First-principles data

compound  symmetry  case  experiment  method  remark  result
SiGe  Pmma  4 + 4 superlattice  -  DFT (PBE)  -  cell volume per atom 22.0 Å³ per atom
B2S2Te  -  sheet  -  r2SCAN meta-GGA  -  work function Φ 3.70 eV
IrPt2Cu3  P3m1  -  -  SevenNet-0 (machine-learned potential)  -  cell volume per atom 13.9 Å³ per atom
InGaSeTe  -  sheet, 2L, θ = 180°, Te-over-hollow registry  -  PBE+D3(BJ)  doubtful  electron affinity 4.61 eV
Hf3Zr3C2N2  Pm  (1+1) SL  -  PET-OMat-S (machine-learned potential)  -  Hill-averaged shear modulus GH 91.43 GPa; Young's modulus E in the Hill approximation 232.2 GPa
NbMoN2  P-3m1  -  -  DFT (PBEsol)  -  enthalpy of formation -1.12 eV atom⁻¹
Mn3Fe3Ge2  P-6m2  -  -  DFT (PBEsol)  -  enthalpy of formation -0.11 eV atom⁻¹
Ga2SeS  -  sheet  -  PET-OMat-S+D3(BJ) (machine-learned potential)  -  enthalpy of formation -0.58 eV atom⁻¹
NiPtPd2Si4  P-1  2 + 2 superlattice  -  DFT (PBE)  -  enthalpy of formation -0.55 eV atom⁻¹
cobalt chloride  -  sheet, two monolayers stacked with a 180° twist, chlorine above deeper-lying chlorine  -  rev-vdW-DF2  -  electron affinity 6.30 eV
wurtzite magnesium oxide  -  -  MgO (rock-salt, Fm-3m): band gap 8.0 eV (approximate value)  HSE06@PBE  -  calculated band-gap energy 4.99 eV
BaSrPt2AsP  P3m1  (1+1) SL  -  DFT (PBE)  -  cell volume per atom 24.8 Å³ per atom